TM predicts that NbAl6 (C2/m) has a DOS near E_F (about ±0.2 eV) of 0.489 states/eV per atom.

LDA predicts that Ta2WSiC4 (P3m1) has a DOS near E_F (about ±0.2 eV) of 0.496 states/eV per atom.

OFR2 predicts that the titanium niobium antimonide Ti₂NbSb (Ama2, #40) (-1.5% equibiaxial strain in (001)) has a DOS near E_F (about ±0.2 eV) of 1.283 states/eV per atom.

BEEF-vdW predicts that the hafnium tantalum vanadium carbide HfTa₂VC₃ (R3m, #160) has a DOS near E_F (about ±0.2 eV) of 0.756 states/eV per atom.